First-principles data

TaNbP2 (Imm2) | DFT-LDA | length of lattice vector a 3.296 Å | unit-cell parameter b 3.308 Å | unit-cell parameter c 11.24 Å | density ρ 9.100 g cm⁻³ | average nearest-neighbor distance 2.504 Å
rutile NbO₂, at 2 GPa | DFT (PBEsol) | electronic density of states near the Fermi level (within about 0.2 eV) 0.490 states/eV per atom
WHf₃S₄Te₄ (P3m1) | rVV10 | electronic density of states near the Fermi level (within about 0.4 eV) 0.566 states/eV per atom
In₄AlSbPAs₅ (Cm) | PET-MAD-S 1.6 (machine-learned potential) | lowest zone-center optical phonon frequency (negative if imaginary) 35.19 cm^-1
LiMg (P4/mmm) | WC | computed band gap 0.0 eV
MnO₂ (P4₂nm), at 12 GPa | DFT (PBE) | electron effective mass 1.35 m_0
Fe₃Ni₅Zn₂ (P4/mmm), (001) in-plane biaxial strain of -1.5% | DFT (PBE) | ε⊥ (normal to the (001) plane) 1.781 %
ordered In₀.₅Al₀.₅Sb (P3m1) | PET-OMAD-S (machine-learned potential) (remark: without LO-TO splitting) | maximum zone-center phonon frequency (no LO-TO splitting) 296 cm^-1